Formula & Case & Theory & Remark & ΔE_sol per atom at the most stable site, referenced to diamond [eV] \\
\hline
one additional C atom incorporated in an amorphous WN matrix & one cell, deepest site, nearby atoms: W (2.05, 2.07, 2.09, 2.16, 2.22 Å), ZPE omitted & RPBE on rescaled r2SCAN geometries & not checked against measurements; a most stable site has a host atom moved to another place, and a lower one may have been missed; a learned potential made the glass & 0.10 \\